{"compound": "tetragonal Hf₂TiPdN", "space_group": "P4/mmm", "method": "r2SCAN", "free-carrier plasma energy without interband screening [eV]": 3.37, "lowest plasmon excitation energy [eV]": 13.45, "solar-weighted absorptance of an optically thick sample [%]": 49, "VLT (10 nm film) [%]": 25, "bandwidth of hyperbolic dispersion [eV]": 0.00, "interband ε2 averaged over 800–2500 nm": 24}
{"compound": "rhombohedral Pt₄Au", "space_group": "R3̄m", "method": "r2SCAN", "free-carrier plasma energy without interband screening [eV]": 6.80, "lowest of the three principal unscreened plasma energies [eV]": 5.56, "−ε1/ε2 at 633 nm": 0.92, "solar-weighted absorptance of an optically thick sample [%]": 22, "VLT (10 nm film) [%]": 19, "bandwidth of hyperbolic dispersion [eV]": 0.00}